First-principles data

crystal & symmetry & system & method & remark & result \\
\hline
ZnTe & P63/mmc & started as Cmcm & PBEsol & - & relative energy vs. the P63/mmc polymorph -0.65 meV/atom \\
C14 Mo$_{2}$Co$_{3}$Si & - & - & PET-OMat-S (machine-learned potential) & - & C44 119.7 GPa; Poisson's ratio (Voigt–Reuss–Hill average) 0.257; polycrystalline longitudinal sound velocity 6.720 km/s; polycrystalline shear wave velocity 3.842 km/s; Debye temperature from elastic wave velocities 554.4 K \\
RhIn$_{2}$ & Pnma, orthorhombic & - & PBEsol & doubtful: it relaxed to a cell whose proportions differ from the given one's by over 8% & computed energy band gap 0.00 eV \\
BaBi$_{2}$O$_{6}$ & C2/c, monoclinic & - & SevenNet-0 (machine-learned potential) & without LO-TO splitting & maximum zone-center phonon frequency (no LO-TO splitting) 549 1/cm \\